First-principles data

Task: estimate the r2SCAN+rVV10 result for one Li atom on a free-standing 1H-MoSe2 monolayer with an Se tetravacancy, two adjacent sites vacant in both the top and bottom faces (adsorption configuration, supercell of 77 atoms excluding the adatom).
Answer: highest filled level relative to the vacuum (on the atom's side) -5.24 eV and lowest empty level relative to the vacuum (on the atom's side) -5.10 eV

Q: What does PBEsol give for epitaxial Nb strained to the in-plane lattice of Pt(110) (remark: the same calculation in r2SCAN+rVV10 missed its lab check on wetting)?
A: The energy per atom to add monolayer 1 from the unstrained bulk metal (negative if it wets) is -0.90 eV, the energy per atom to add monolayer 2 from the unstrained bulk metal is 0.26 eV, the energy per atom to add monolayer 3 from the unstrained bulk metal is 0.08 eV, the change in surface energy from the first monolayer, against the bulk metal is -1.33 J/m² and the energy per atom to bury the first monolayer under the substrate's top layer is -1.12 eV.

Q: What does ωB97M-V//ωB97X-D3(BJ) give for gaseous PdO2 (name: palladium dioxide) (remark: a ground state's spin is unsure; spin-contaminated)?
A: The change in the cation's energy on relaxing from the neutral's geometry is -0.03 eV.

Task: estimate the ωB97M-V//ωB97X-D3(BJ) result for the gas-phase dissociation BF3(SMe2)⁺ (in loosely held pieces) → BF3 + Me2S⁺ (remark: not checked against measurements).
Answer: dissociation energy at 0 K 0.16 eV

Q: What does HSE06 on r2SCAN geometries give for an In atom (neighbours O at 2.08, 2.10, 2.17, 2.21 and 2.22 Å; nearest metal Zn at 2.92 Å; 1.98 Å from the defect) at an O vacancy (charge +1; the missing O was bonded to 3 In; nearest metals In at 2.0 Å, In at 2.0 Å, In at 2.3 Å, Zn at 3.4 Å and Zn at 3.5 Å) in amorphous In-Zn oxide (In:Zn = 5:1) (remark: not checked against measurements; a learned potential made the glass; it may ionize in a larger cell; this method's Ga and In couplings were 30 to 70% too small in two measured radicals; the isotropic part lacks core polarization; this form is never the stable one in HSE06)?
A: The isotropic ¹¹⁵In hyperfine coupling is 273 MHz, the principal ¹¹⁵In hyperfine value (smallest in size) is 261 MHz, the principal ¹¹⁵In hyperfine value (middle in size) is 262 MHz and the principal ¹¹⁵In hyperfine value (largest in size) is 297 MHz.

Task: estimate the PBEsol result for a 4-atom Cu cluster on 4H-SiC(0001), with one H on each top Si atom (lowest form found, unreacted with the surface) (remark: the same calculation in r2SCAN+rVV10 missed its lab check; rests on an intact structure that is metastable against reacting with the surface).
Answer: binding energy per atom against isolated adatoms (positive if bound) 1.19 eV, energy to detach one atom as an isolated adatom 1.83 eV, energy per atom relative to the bulk metal 1.87 eV, binding energy per atom against free atoms (positive if bound) 2.21 eV and energy to split into adsorbed clusters of 2 and 2 atoms 1.75 eV

Task: estimate the PBEsol on r2SCAN geometries result for Ru migration by the vacancy mechanism in TaN [P-6m2] (on Ta's site, paired with a vacancy of Ta) (remark: not checked against measurements; activation energies built on it missed their lab check).
Answer: migration barrier (within the (001) plane) 3.86 eV, upper bound on the migration barrier (in all three dimensions) 4.75 eV and top of the highest hop in which the guest moves (above the lowest guest-vacancy pair) 3.46 eV

Task: estimate the r2SCAN-D4//ωB97X-D3(BJ) result for dissociative electron attachment to gas-phase P(SH)3 producing P(SH)2⁻ and SH (remark: not checked against measurements).
Answer: thermochemical threshold energy at 0 K 0.88 eV

Q: What does ωB97M-V//ωB97X-D3(BJ) give for gaseous LuI (name: lutetium monoiodide) (remark: not checked against measurements; includes a large, rough spin-orbit shift; probably a little low, as the bonds to iodine come out too short)?
A: The vertical electron affinity is 0.21 eV.

Task: estimate the r2SCAN result for O-site Te in baddeleyite (zirconium oxide) (defect charge 0, O site with CN = 3, host d(O–Zr) = 2.05–2.16 Å) (remark: such values missed their lab check).
Answer: initial-state O 1s binding-energy shift from the perfect crystal (one atom 2.7 Å from the defect's centre) -0.23 eV, initial-state O 1s binding-energy shift from the perfect crystal (one atom 2.8 Å from the defect's centre) -0.25 eV, initial-state O 1s binding-energy shift from the perfect crystal (one atom 2.9 Å from the defect's centre, the lower in value of 2 sorts there) -0.18 eV, initial-state O 1s binding-energy shift from the perfect crystal (mean over 2 atoms 2.9 Å from the defect's centre, the higher in value of 2 sorts there) -0.06 eV, initial-state O 1s binding-energy shift from the perfect crystal (one atom 3.0 Å from the defect's centre, the lower in value of 2 sorts there) -0.14 eV and initial-state O 1s binding-energy shift from the perfect crystal (mean over 2 atoms 3.0 Å from the defect's centre, the higher in value of 2 sorts there) 0.03 eV

Task: estimate the optB88-vdW on rev-vdW-DF2 geometries result for an ordered monolayer of the carboxylic acid C19H38O2 (R-COOH → RCOO* + H*, R = octadecyl, H* on a surface anion) on clean anatase TiO2(101) surface (2.58 molecules/nm², 1 per cell) (remark: not checked against measurements).
Answer: reaction energy per molecule (from the uncoated surface and the gas, negative if favourable) -3.42 eV

Q: What does r2SCAN+rVV10 give for SiCl4 adsorbed on 2×1-reconstructed Si(100) with both atoms of each dimer terminated by one H apiece (A = 1.18 nm² per cell)?
A: The change in the cell's dipole moment on adsorption (positive if its positive end points outward) is 0.02 e Å, the zero-point correction to the adsorption energy is 0.01 eV and the harmonic entropy of adsorption (250 °C, 1 bar) is -145 J/(mol K).

Task: estimate the r2SCAN result for Al-site Fe in L12 scandium trialuminide (remark: not checked against measurements).
Answer: relaxation volume -2.7 Å³, local moment on the solute 2.5 μB, change in the total moment from the defect 2.3 μB, slope of the formation energy with tensile biaxial strain in the (001) plane (minimum over orientations) 19 meV/%, slope of the formation energy with tensile biaxial strain in the (001) plane (maximum over orientations) 38 meV/% and slope of the formation energy with tensile strain under uniaxial stress along [100] (minimum over orientations) 0 meV/%

Q: What does optB88-vdW//r2SCAN+rVV10 give for MoO2Cl2 adsorbed on a full inhibitor layer of trimethoxy(propyl)silane (bound by Si(nPr)(OMe)3 → SiC5H13O2* + CH2O* + ½ H2; 2.0 per nm²) on clean (110) surface of tungsten (A = 1.48 nm² per cell) (remark: not checked against measurements; the adsorbed precursor is ionized, so this holds only at about one per cell; the reference layer relaxed to a lower form)?
A: The molecular adsorption energy (negative if bound) is -1.30 eV.

Q: What does r2SCAN-D4//ωB97X-D3(BJ) give for the gas-phase dissociative electron attachment e⁻ + InMe2Ph → InMePh⁻ + CH3 (remark: not checked against measurements)?
A: The thermochemical threshold energy at 0 K is 0.99 eV.

Q: What does r2SCAN + transition-state theory with a kT/h prefactor give for Si dangling bond back-bonded to one Ge, one O and one Si near the interface of HfO2/SiO2 on Si0.5Ge0.5(001) pseudomorphically strained to Si (0.4 Å into the Si0.5Ge0.5 from interface 4, the lower (001) face of Si0.5Ge0.5 against SiO2, total charge +1, reaction: Si-H + H on an anion → bare Si + H2) (remark: one path at one site in one model; the same calculation in HSE06 missed its lab check)?
A: The log10 of the zero-point-corrected reverse rate per second (at 125 °C) is 4.6 and the log10 of the zero-point-corrected reverse rate per second (at 400 °C) is 8.2.

Task: estimate the r2SCAN result for an unsupported nanowire of diameter 1.57 nm with its axis along [110], made of Cu (copper) [No. 225] (temperature 300 K, axial current flow, 43 atoms in the 1D unit cell) (remark: not checked against measurements).
Answer: ballistic conductance 28.7 G₀, ballistic conductance per cross-sectional area 1.14 ×10¹⁵ S/m², ratio to the bulk's ballistic conductance per area 0.973 and ratio to the bulk's conductivity (at the same constant relaxation time) 0.878

Q: What does B2GP-PLYP-D3(BJ)//ωB97X-D3(BJ) give for the gas-phase dissociative ionization e⁻ + SiH2=NH → SiH2⁺ + NH + 2 e⁻ (parent molecule: silanimine) (remark: not checked against measurements)?
A: The thermochemical threshold energy at 0 K is 13.57 eV.

Task: estimate the optB88-vdW//rev-vdW-DF2 result for the reaction O2* → 2 O* on Ru(0001) precovered with 1.9 (Cp) per nm² (1.59 nm² cell) (remark: the same calculation in rev-vdW-DF2 missed its lab check on clean surfaces' barriers; the saddle is mainly another motion than the bond's breaking).
Answer: reverse activation barrier from the separately adsorbed products 3.77 eV

Task: estimate the rev-vdW-DF2//r2SCAN+rVV10 result for the reaction O-H* + Ru(EtCp)2 → O-Ru(EtCp)* + EtCpH (Ru(EtCp)2 = bis(ethylcyclopentadienyl)ruthenium) at a full inhibitor layer of acetylacetone (enol) (bound by Hacac + OH* → C5H7O2* + H2O; 2.8 per nm²), less one molecule per cell, on OH-terminated wz-CoO(0001), 5.7 bridge-bonded OH per nm², a model for cobalt's native oxide (A = 1.40 nm² per cell) (remark: not checked against measurements; other bonds change too; this method nearly closes the oxide's gap).
Answer: reaction energy (from the separated reactants to the adsorbed products) 1.24 eV

Task: estimate the transition-state theory on optB88-vdW//r2SCAN+rVV10 result for tetrakis(dimethylamido)molybdenum adsorbed on methylated amorphous SiO2 with 2.8 Si-CH3/nm² and 1.4 OH/nm² (model of SiOCH) (A = 1.45 nm² per cell) (remark: not checked against measurements; one patch of a glass that a learned potential made; the slab may have a lower form).
Answer: Arrhenius activation energy of molecular desorption (250 °C) 1.06 eV, log10 of the rate constant of molecular desorption in s⁻¹ (150 °C) 5.9, log10 of the rate constant of molecular desorption in s⁻¹ (250 °C) 8.3, log10 of the rate constant of molecular desorption in s⁻¹ (350 °C) 9.9 and log10 of the rate constant of molecular desorption in s⁻¹ (450 °C) 11.1

Task: estimate the HSE06 ΔSCF on r2SCAN+rVV10 geometries result for a surface Ge atom (bonded to 3 Ge, and to Hf of the adsorbate; 0.3 Å below the adsorbate-free surface's top heavy atom) beside the adsorbed product of the step HfCl4 → HfCl3* + Cl* on p(2×2) asymmetric-dimer reconstruction of clean Ge(100) (θ = 0.78 nm⁻²) (remark: its lab check passed, but had no case like this; a 3p hole stands in for the 3d one; the product may have lower forms).
Answer: core-level Ge 3d5/2 binding energy (from the vacuum level of the adsorbate-free surface, calibrated to one measured line) 33.57 eV and core-level Ge 3d5/2 binding-energy shift (relative to the substrate's own line) -0.25 eV

Q: What does HSE06 on r2SCAN geometries give for a Zn atom (neighbours O at 1.88, 1.90 and 1.95 Å; nearest metal Zn at 3.07 Å; 2.02 Å from the defect) at an O vacancy (charge +1; the missing O was bonded to 1 Ga and 2 Zn; nearest metals Ga at 1.6 Å, Zn at 2.0 Å, Zn at 2.4 Å, Ga at 2.7 Å and Ga at 2.7 Å) in amorphous InGaZnO4 cooled from the melt at 270 K/ps (remark: not checked against measurements; a learned potential made the glass; the isotropic part lacks core polarization; this form is never the stable one in HSE06)?
A: The isotropic ⁶⁷Zn hyperfine coupling is 12.2 MHz, the principal ⁶⁷Zn hyperfine value (smallest in size) is 7.7 MHz, the principal ⁶⁷Zn hyperfine value (middle in size) is 9.2 MHz and the principal ⁶⁷Zn hyperfine value (largest in size) is 19.7 MHz.

Task: estimate the HSE06 on r2SCAN geometries result for an In atom (bonded to 6 O; 3.59 Å from the defect) at an O vacancy holding one H (charge +1; as H on metal; the missing O was bonded to 2 In and 1 Ga; nearest metals Ga at 2.0 Å, In at 2.4 Å, In at 2.7 Å, In at 3.1 Å and In at 3.3 Å) in amorphous multicomponent oxide with In, Ga and Zn cations in a mole ratio of 10:1:1 (remark: such values missed their lab check, which had only other elements; a learned potential made the glass).
Answer: quadrupole coupling C_Q of ¹¹⁵In -211 MHz

Q: What does r2SCAN give for Si-site Re in beta-trisilicon tetranitride (global-minimum configuration found for each charge state) (remark: not checked against measurements)?
A: The transition level above valence band (+1/0) is 1.71 eV, the pressure coefficient of the transition level's height above the valence band (+1/0) is 4 meV/GPa and the pressure coefficient of the transition level's depth below the conduction band (+1/0) is 11 meV/GPa.

Task: estimate the r2SCAN result for an O atom (neighbours Ga at 1.90 Å (which has 4 O), Ga at 1.90 Å (5 O), Ga at 2.12 Å (5 O), Zn at 2.14 Å (4 O); 3.09 Å from the defect) at an O vacancy (charge +2; the missing O was bonded to 3 Ga and 1 Zn; nearest metals Ga at 2.1 Å, Ga at 2.3 Å, Ga at 2.8 Å, Zn at 2.9 Å and Ga at 3.1 Å) in non-crystalline Ga-Zn oxide of metal composition Ga:Zn = 5:1 (remark: not checked against measurements; a learned potential made the glass; includes a lasting rearrangement of the glass; without the cell's charged background, about 0.2 eV higher per unit of positive charge; with the core hole its sign may differ).
Answer: initial-state O 1s binding-energy shift (relative to its element's mean in the defect-free film) 0.50 eV and initial-state O 1s binding-energy shift (relative to the same atom without the defect) 0.82 eV

Q: What does HSE06 give for adsorbed Al atom (Al_ad) on free-standing monolayer 1T-PtSe2 (remark: the same atoms are lower as another defect; such sites, shapes and spins missed their lab check)?
A: The net spin moment (charge +2) is 1 μB, the distance from the Al atom to its nearest neighbour, Se (charge +2) is 2.53 Å, the height of the Al atom above the sheet's outer atomic plane (charge +2) is 1.40 Å, the Bader charge of the Al atom (charge +2) is 1.50 e, the net spin moment (charge +1) is 0.0 μB and the distance from the Al atom to its nearest neighbour, Se (charge +1) is 2.80 Å.

Task: estimate the HSE06 result for Al-site In in AlN (aluminium nitride).
Answer: only stable charge 0.00 e

Q: What does r2SCAN+rVV10 give for TiO2 in the rutile structure (C2/c phase, (111) film epitaxially constrained to the MoO2 lattice, ideal rutile frame with a ≤ b) (remark: not checked against measurements; from finite fields, so perhaps 2-3% low)?
A: The optical permittivity along a is 5.64, the optical permittivity along b is 5.64 and the optical permittivity along c is 7.19.

Task: estimate the transition-state theory on PBE0-D3(BJ) result for the gas-phase reaction HfCl3(NHtBu) → HfCl3(NH2) + Me2C=CH2 (remark: not checked against measurements).
Answer: log10 of the high-pressure rate constant in s⁻¹ (200 °C) -14.9, log10 of the high-pressure rate constant in s⁻¹ (300 °C) -9.8 and log10 of the high-pressure rate constant in s⁻¹ (400 °C) -6.2

Task: estimate the LAK with a full core hole on r2SCAN geometries result for an O atom (neighbours Zn at 1.94 Å (which has 4 O), In at 2.07 Å (6 O), In at 2.14 Å (5 O)) in amorphous multicomponent oxide with In, Ga and Zn cations in a mole ratio of 3:1:1 (pristine structure from quench run 1, 1 eV line broadening, absolute energy scale set by the measured peak of ZnO) (remark: such values missed their lab check; a learned potential made the glass).
Answer: onset of the O K-edge absorption (where the cross-section reaches 0.25 Mb) 530.99 eV, centroid of the O K-edge absorption (over 528 to 548 eV) 538.21 eV, peak energy of the O K-edge absorption (1st of 3 peaks) 533.0 eV, peak energy of the O K-edge absorption (2nd of 3 peaks) 535.6 eV and peak energy of the O K-edge absorption (3rd of 3 peaks) 540.4 eV

Task: estimate the PBEsol + non-self-consistent spin-orbit coupling on rescaled r2SCAN geometries result for a free-standing 1.16 nm thick (100) film of Ir [Fm-3m] (6 atomic layers, with 6.7 Cl atoms/nm² adsorbed in an ordered layer on the top face, 300 K, current along [011]) (remark: not checked against measurements).
Answer: ballistic conductance per width 16.2 G₀/nm, ballistic conductance per cross-sectional area 1.09 ×10¹⁵ S/m², ratio to the bulk's ballistic conductance per area 0.564, ratio to the bulk's conductivity (at the same constant relaxation time) 0.368 and ratio to the clean film's ballistic conductance (along the same crystal direction) 0.750